First-principles data

Al substituting for Si in HfGeSiN4 in I212121 (1 in 4) was studied in r2SCAN, where its ΔE_sub equals 1.59 eV. Within PBEsol, the Si_{C} defect in YMn2Al2C in P4/mmm (substituted fraction x = 1/4) is found to have a ΔE_sub of -0.34 eV. Within r²SCAN+rVV10, the C_{Ge} defect (next to 3 Si and 1 Sn) in ordered Sn0.125Ge0.25Si0.625 in Pm (substituted fraction x = 1/8) is found to have a ΔE_sub of 1.46 eV. The Au_{Pt} defect (next to 4 Ge, 3 Pd and 3 Pt) in PdPt2NiGe2 in P3m1 (substituted fraction x = 1/12) was studied in PBEsol, where its ΔE_sub equals 0.88 eV. Within r2SCAN, In substituting for Pb (site 3 of 3) in Pb5CdS6 in C2/m (1 in 15) (remark: doubtful) is found to have a ΔE_sub of 0.50 eV. Within r2SCAN, the Pb_{Mg} defect (14-fold site) in Mg3La4Ge in P4/mmm (substituted fraction x = 1/12) is found to have a ΔE_sub of -1.44 eV. Al substituting for In in InGa5S6 in P3m1 (1 in 4) was studied in MACE-MPA-0+D3(BJ) (machine-learned potential), where its ΔE_sub equals -0.91 eV. Within PET-OMat-S+D3(BJ) (machine-learned potential), the Be_{Al} defect in ordered Ga0.8Al0.2As in I-4 (substituted fraction x = 1/4) is found to have a ΔE_sub of 0.59 eV. The Ag_{Ti} defect in TiNb2C2 in C2/c (substituted fraction x = 1/6) was studied in BLYP (remark: doubtful: it includes the strain energy of another functional's geometry), where its ΔE_sub equals 4.00 eV. Sn substituting for Ge in Sr2AlGeAs in P-1 (1 in 6) was studied in r²SCAN+SOC (remark: doubtful: it includes the strain energy of another functional's geometry), where its ΔE_sub equals -0.14 eV. Within PET-OMat-S+D3(BJ) (machine-learned potential), the Sb_{Si} defect in Li2CdSiO4 in Pmn21 (substituted fraction x = 1/4) is found to have a ΔE_sub of 6.15 eV. The Al_{Si} defect in Ni7Si in Fm-3m (substituted fraction x = 1/4) was studied in r2SCAN (remark: doubtful), where its ΔE_sub equals 0.02 eV. Within r²SCAN+rVV10, the Au_{Ta} defect (site 1 of 2) in 6R-TaS2 (substituted fraction x = 1/8) is found to have a ΔE_sub of 4.77 eV. The Sn_{Bi} defect in LiBaBi in P63/mmc (substituted fraction x = 1/8) was studied in r²SCAN+SOC (remark: doubtful: it includes the strain energy of another functional's geometry), where its ΔE_sub equals 1.34 eV. The Hf_{Sc} defect (14-fold site) in Sc2Pd in Fd-3m (substituted fraction x = 1/16) was studied in r2SCAN, where its ΔE_sub equals 0.41 eV. Within vdW-DF2, the Cu_{Ag} defect (3-fold site) in Ag4TeO4S in P213 (substituted fraction x = 1/16) (remark: doubtful: it includes the strain energy of another functional's geometry) is found to have a ΔE_sub of 0.23 eV.